Calculated properties

a-SiO2 surface at a coverage of 4.1 OH/nm², band of the bend of OH bonded to Si (the lower in wavenumber of 2 such; 2 modes per cell) at the reacting site before the step O-H* + O-HfBr3* → (O)2HfBr2* + HBr (earlier: HfBr4 binds at O-H and loses Br as HBr), 1.5 nm² cell | DFT-PBEsol (remark: not checked against measurements; one small patch, and a learned potential made the glass; rough, from few k-points) | infrared intensity (per cell, summed over both in-plane directions): 560 km/mol
hydroxylated m-HfO2(-111) surface (OH coverage: 2.3 nm⁻² terminal, 2.3 nm⁻² bridging), band of the C-C stretch of CH bonded to two C and Ru (the lower in wavenumber of 2 such; one mode per cell) at the reacting site after the step O-H* + RuCp2 → O-Ru(C5H5)* + CpH, 1.3 nm² cell | r2SCAN+rVV10 (remark: not checked against measurements; the product may have lower forms) | infrared intensity (per cell, field normal to the surface): 7.0 km/mol
(0001) surface of β-Si3N4 bearing 6.0 NH2 and 6.0 NH per square nanometer, band of the antisymmetric Hf-N stretch of NH2 bonded to Hf (mixed with the rock of NH2 bonded to Hf; one mode per cell) at the reacting site after the step N-Hf(NH2)(NEtMe)2* + NH3 → N-Hf(NH2)2(NEtMe)* + HNEtMe (earlier: Hf(NEtMe)4 binds at N-H and loses NEtMe as HNEtMe, then NH3 replaces the grafted group's NEtMe with NH2, releasing HNEtMe), 1.5 nm² cell | DFT-PBEsol (remark: not checked against measurements; the product may have lower forms; less sure, as it couples to atoms that were held; rough, from few k-points) | infrared intensity (per cell, summed over both in-plane directions): 72 km/mol
hydroxylated α-Al2O3(0001) with a bridging OH density of 15.3 nm⁻², band of the Al-O stretch of OH bonded to two Al and Mo (mixed with the bend of OH bonded to two Al and Mo; antisymmetric Mo-O stretch of O bonded to two Al and Mo; one mode per cell) at the reacting site before the step O-H* + (O)2MoF4* → (O)3MoF3* + HF (earlier: MoF6 binds at O-H and loses F as HF, then the grafted group loses F as HF to another O-H), 1.4 nm² cell | r2SCAN+rVV10 (remark: not checked against measurements; less sure, as it couples to atoms that were held) | infrared intensity (per cell, field normal to the surface): 10 km/mol
Si(111), with one OH on each top Si atom, band of the rock of CH3 bonded to Si (the 3rd highest in wavenumber of 3 such; one mode per cell) at the reacting site after the step O-H* + SiMe3(NMe2) → O-SiMe3* + HNMe2, 1.2 nm² cell | DFT-PBEsol (remark: not checked against measurements; an idealized termination; the product may have lower forms) | infrared intensity (per cell, field normal to the surface): 0.0 km/mol
amorphous InGaZnO4 with 6.9 OH per nm², band of the torsion of OH bonded to Mo (mixed with the bend of OH bonded to Mo; one mode per cell) at the reacting site after the step O-MoO2Cl* + H2O → O-MoO2(OH)* + HCl (earlier: MoO2Cl2 binds at O-H and loses Cl as HCl), 1.2 nm² cell | DFT-PBEsol (remark: not checked against measurements; one small patch, and a learned potential made the glass; the product may have lower forms; rough, from few k-points) | infrared intensity (per cell, summed over both in-plane directions): 180 km/mol
adsorbate-free Mo(110), band of the Si-C stretch of CH3 bonded to Si (one mode per cell) at the reacting site after the step SiHMe3 → SiMe3* + H*, 1.1 nm² cell | rev-vdW-DF2 (remark: not checked against measurements; the product may have lower forms) | infrared intensity (per cell, field normal to the surface): 2.9 km/mol
adsorbate-free Ru(0001), band of the bend of CH bonded to two C, Pt and Ru (mixed with the C-C stretch of CH bonded to two C, Pt and Ru; the 5th highest in wavenumber of 8 such; 2 modes per cell) at the reacting site after the step Pt(MeCp)Me3 → C9H15Pt* + H* (Pt(MeCp)Me3 dissociates at a C-H bond of the ring's methyl), 1.0 nm² cell | r2SCAN+rVV10 (remark: not checked against measurements; the product may have lower forms) | infrared intensity (per cell, field normal to the surface): 3.2 km/mol
W(110) with O occupying threefold hollows at half-monolayer coverage, (2×1), band of the symmetric N-C stretch of CH3 bonded to N (one mode per cell) at the reacting site after the step SiMe3(NMe2) → SiMe3* + NMe2*, 1.1 nm² cell | DFT-PBEsol (remark: not checked against measurements; the product may have lower forms) | infrared intensity (per cell, field normal to the surface): 9.1 km/mol
adsorbate-free Rh(111), band of the symmetric Rh-C stretch of CH bonded to two C and Rh (mixed with the skeletal bend at CH bonded to two C and Rh; 2 modes per cell) at the reacting site after the step RuCp2 → Ru(C5H5)* + C5H5*, 1.0 nm² cell | rev-vdW-DF2 (remark: not checked against measurements; the product may have lower forms) | infrared intensity (per cell, field normal to the surface): 0.2 km/mol
Si0.5Ge0.5(100) with OH on the Si atom and H on the Ge atom of every dimer, alternating sides along the row, band of the O-H stretch of OH bonded to Si (2 modes per cell) at the reacting site before the step O-H* + Hf(NMe2)4 → O-Hf(NMe2)3* + HNMe2, 1.2 nm² cell | r2SCAN+rVV10 (remark: not checked against measurements; one random arrangement of the alloy) | infrared intensity (per cell, field normal to the surface): 35 km/mol